Calculated properties

PBEsol on HSE06 geometries gives the S_Si–Ni_i complex in diamond cubic elemental silicon (#227) (+1 charge state, S = 1/2, symmetry close to C1) a N↑ − N↓ summed over all Ni atoms of 0.16 electrons, a N↑ − N↓ summed over all S atoms of 0.06 electrons and a N↑ − N↓ summed over all Si atoms of 0.79 electrons.